Simulation summary

At the DFT-HSE06 level, Ti_{B} in boron nitride (F-43m) (charge 0, spin 1/2, about D2d symmetry) shows a combined contribution of all boron atoms to the net spin magnetisation of 0.07 electrons, a combined contribution of all nitrogen atoms to the net spin magnetisation of 0.08 electrons and a combined contribution of all titanium atoms to the net spin magnetisation of 0.85 electrons.
At the r2SCAN on HSE06 geometries level, B on Si's site next to interstitial Li in alpha-quartz SiO2 (P3221) (charge -1, spin 1/2, about C1 symmetry) (remark: this charge is never the stable one) shows a combined contribution of all boron atoms to the net spin magnetisation of 0.00 electrons, a combined contribution of all lithium atoms to the net spin magnetisation of 0.18 electrons, a combined contribution of all oxygen atoms to the net spin magnetisation of 0.39 electrons and a combined contribution of all silicon atoms to the net spin magnetisation of 0.42 electrons.
At the r2SCAN on HSE06 geometries level, the O_{C}-B_{C} associate in carbon (Fd-3m) (charge -2, spin 1/2, about C1 symmetry) shows a combined contribution of all boron atoms to the net spin magnetisation of 0.00 electrons, a combined contribution of all carbon atoms to the net spin magnetisation of 0.89 electrons and a combined contribution of all oxygen atoms to the net spin magnetisation of 0.12 electrons.